Simulation summary

Crystal, Space group, Functional, Highest spin moment of any atom [Bohr magnetons]
CdCoF4, "P4/mmm, #123", GGA-PBE, 2.780
ScBiNi2O6, C2, r²SCAN, 1.640
CrCuNbO4, "C2221, #20", r²SCAN, 3.610
CdCoK2P2, "Cmce, #64", GGA-PBE, 1.530